Calculations on Cs2PtI6 (Fm-3m) with DFT (r2SCAN) yield a mean electron effective mass of 0.41 electron masses. Calculations on Cu4In3Sn (Pmm2) (-2% uniaxial strain along [100]) with DFT-PBE yield a density of states within about 0.2 eV of the Fermi level of 0.322 states/eV per atom, an energy relative to the unstrained cell of 1.345 meV/atom and a uniaxial stress, positive in tension of -1.033 GPa. Calculations on Co2 Hf1 Si2 (I4/mmm) (+1.6% strain applied along the [001] axis) with DFT (r2SCAN) yield a density of states within about 0.2 eV of the Fermi level of 0.402 states/eV per atom. Calculations on Mo1 Ru1 (Pm-3m) with vdW-DF-cx (remark: doubtful) yield an energy relative to the P-3m1 structure of 237.4 meV/atom.